Computed values

* bixbyite In2O3 (Ia-3), S on O's site, charge +1, spin 1/2, about C1 symmetry, nucleus: In with 5 O at 2.08 to 2.34 Å and 1 S at 2.36 Å, 2.36 Å from the atom with the most spin: DD-PBE0 on HSE06 geometries (remark: this charge is never the stable one; the isotropic part lacks core polarization) A_iso(¹¹⁵In) -37.4 MHz, ¹¹⁵In dipolar hyperfine coupling T (A∥ = A_iso + 2T) 4.24 MHz